Simulation summary

LaFe2Ga9 (No. 191), neutral Fe monovacancy (V_Fe), calculated in a cell of 24 atoms / DFT (r2SCAN) / mean radial displacement of the defect's first coordination shell (positive outward): -0.052 Å / greatest distance moved by any host atom: 0.125 Å
Hf2Ta3Mo3C8 (No. 1), neutral Ta-on-Hf antisite (Ta_Hf) (site 1 of 2), calculated in a cell of 32 atoms / DFT (r2SCAN) / mean radial displacement of the defect's first coordination shell (positive outward): -0.047 Å
CeNiSb2 (No. 129), neutral Ce monovacancy (V_Ce), calculated in a cell of 32 atoms / DFT (r2SCAN) / mean radial displacement of the defect's first coordination shell (positive outward): 0.005 Å / greatest distance moved by any host atom: 0.195 Å
MoV4SSe9 (R3m), neutral V vacancy (site 4 of 4), 45-atom cell / rVV10 / mean radial displacement of the defect's first coordination shell (positive outward): -0.011 Å / greatest distance moved by any host atom: 0.086 Å
CaAuCu4 (No. 216), neutral Ca-on-Au antisite (Ca_Au), calculated in a cell of 24 atoms / DFT (r2SCAN) / mean radial displacement of the defect's first coordination shell (positive outward): 0.043 Å / greatest distance moved by any host atom: 0.109 Å
LiVF6 (C2/m), neutral F vacancy (site 1 of 2), 32-atom cell / DFT (r2SCAN) / mean radial displacement of the defect's first coordination shell (positive outward): 0.345 Å / greatest distance moved by any host atom: 0.350 Å
ordered Ta1.5Nb0.5WRu (No. 25), neutral Ru-on-W antisite (Ru_W), calculated in a cell of 32 atoms / DFT (r2SCAN) / mean radial displacement of the defect's first coordination shell (positive outward): 0.002 Å / greatest distance moved by any host atom: 0.026 Å
ordered Mg0.25Cd0.125Zn0.625O (No. 156), neutral Cd-on-Mg antisite (Cd_Mg) (site 2 of 2), calculated in a cell of 48 atoms / hybrid DFT (HSE06) / mean radial displacement of the defect's first coordination shell (positive outward): 0.185 Å / greatest distance moved by any host atom: 0.187 Å
RbVBr3 (No. 194), neutral Rb monovacancy (v_Rb), calculated in a cell of 30 atoms / DFT (r2SCAN) / mean radial displacement of the defect's first coordination shell (positive outward): 0.038 Å / greatest distance moved by any host atom: 0.074 Å
Au2AgCuIn2 (No. 115), neutral Au-on-Ag antisite (Au_Ag), calculated in a cell of 24 atoms / DFT (r2SCAN) / mean radial displacement of the defect's first coordination shell (positive outward): -0.019 Å / greatest distance moved by any host atom: 0.115 Å
Mg3Ga2SnO8 (No. 8), neutral O monovacancy (V_O) (site 2 of 8), calculated in a cell of 28 atoms / hybrid DFT (HSE06) / mean radial displacement of the defect's first coordination shell (positive outward): 0.023 Å / greatest distance moved by any host atom: 0.190 Å
ordered Mg0.75Zn0.25La (No. 123), neutral La monovacancy (V_La) (8-fold site), calculated in a cell of 32 atoms / DFT (r2SCAN) / mean radial displacement of the defect's first coordination shell (positive outward): -0.332 Å / greatest distance moved by any host atom: 0.344 Å
In4GaPSb4 (Cm), neutral Sb vacancy (site 4 of 4), 30-atom cell / DFT (r2SCAN) / mean radial displacement of the defect's first coordination shell (positive outward): -0.252 Å / greatest distance moved by any host atom: 1.241 Å
Ti5Rh3 (No. 193), neutral Rh monovacancy (V_Rh), calculated in a cell of 32 atoms / DFT (r2SCAN) / mean radial displacement of the defect's first coordination shell (positive outward): -0.012 Å / greatest distance moved by any host atom: 0.282 Å
ordered Mg0.75Zn0.25O (No. 12), neutral Zn monovacancy (V_Zn), calculated in a cell of 32 atoms / DFT (r2SCAN) / mean radial displacement of the defect's first coordination shell (positive outward): 0.120 Å / greatest distance moved by any host atom: 0.161 Å
Pb2CdS3 (No. 71), neutral S monovacancy (V_S) (site 2 of 2), calculated in a cell of 30 atoms / DFT (r2SCAN) / mean radial displacement of the defect's first coordination shell (positive outward): -0.083 Å / greatest distance moved by any host atom: 0.225 Å